Calculated properties

LDA on r2SCAN+rVV10 geometries run on TaN/o-Hf0.5Zr0.5O2/TaN stack in short circuit ((001)-oriented Pca2_1 film, Ta-terminated (111) electrodes), 8 cation planes thick, ordered alloy, rock-salt TaN strained to fit the film, abrupt single-domain model, polarization counted from cubic fluorite, with 1/2 O added for each outermost cation at its top interface, polarized away from the top interface (remark: not checked against measurements; an electrode reconstructed) finished: out-of-plane E-field in the film (negative if depolarizing) = 5.6 MV/cm
RPBE on r2SCAN+rVV10 geometries run on shorted MIM capacitor with a wurtzite Al0.67Sc0.33N(0001) dielectric and Mo(110) electrodes, 8 cation planes thick, ordered alloy with zigzag chains of the rarer cation, at -2% biaxial strain, bcc Mo strained to fit the film, abrupt single-domain model (remark: not checked against measurements; the electrode is strained by up to 6.3%) finished: out-of-plane E-field in the film (negative if depolarizing) = 3.4 MV/cm
RPBE on r2SCAN+rVV10 geometries run on shorted FeCAP made of (001)-oriented Pca21 Hf0.5Zr0.5O2 and Mo(110) electrodes, 8 cation planes thick, ordered alloy, bcc Mo strained to fit the film, single domain, polarization counted from cubic fluorite, with In in place of all the outermost cations and 1/2 O removed for each outermost cation at its top interface, polarized away from the top interface (remark: not checked against measurements; an interface reacted) finished: out-of-plane E-field in the film (negative if depolarizing) = -10.1 MV/cm
PBEsol on r2SCAN+rVV10 geometries run on short-circuited metal/ferroelectric/metal stack of wurtzite Al0.67Sc0.33N (0001) on Pt(111), topped by Pd(111), 8 cation planes thick, ordered alloy with zigzag chains of the rarer cation, fcc Pt and fcc Pd strained to fit the film, abrupt single-domain model, polarized away from the top interface (remark: not checked against measurements) finished: out-of-plane E-field in the film (negative if depolarizing) = 0.6 MV/cm
RPBE on r2SCAN+rVV10 geometries run on a shorted capacitor of wurtzite ZnO (0001) between Ta(110) electrodes, 8 cation planes thick, bcc Ta strained to fit the film, single domain (remark: not checked against measurements; an electrode reconstructed; an interface reacted; a band edge is near the Fermi level in r2SCAN+rVV10, so carriers may spill into the film) finished: out-of-plane E-field in the film (negative if depolarizing) = 3.1 MV/cm
PBEsol on r2SCAN+rVV10 geometries run on polar o-phase (Pca21) ZrO2 (001) layer between two grounded Si-terminated NiSi2 (001) contacts, 8 cation planes thick, fluorite-type NiSi2 strained to fit the film, abrupt single-domain model, polarization counted from cubic fluorite (remark: not checked against measurements; the electrode is strained by up to 5.8%; an electrode reconstructed) finished: out-of-plane E-field in the film (negative if depolarizing) = 0.1 MV/cm
PBEsol on r2SCAN+rVV10 geometries run on short-circuited TiN(111)/ZnO(0001)/TiN(111) capacitor with a wurtzite film and Ti-terminated electrodes, 8 cation planes thick, rock-salt TiN strained to fit the film, single domain (remark: not checked against measurements; an interface reacted; sensitive to the k-mesh; carriers spilled into the film in r2SCAN+rVV10, so barriers and fields reflect a pinned band edge, not the interface) finished: out-of-plane E-field in the film (negative if depolarizing) = 2.4 MV/cm
PBEsol on r2SCAN+rVV10 geometries run on a shorted capacitor of polar (Pca21) ZrO2 (001) between Ti-ended TiB2(0001) electrodes, 8 cation planes thick, AlB2-type TiB2 strained to fit the film, abrupt single-domain model, polarization counted from cubic fluorite (remark: not checked against measurements; the film became distorted at an interface) finished: out-of-plane E-field in the film (negative if depolarizing) = -1.8 MV/cm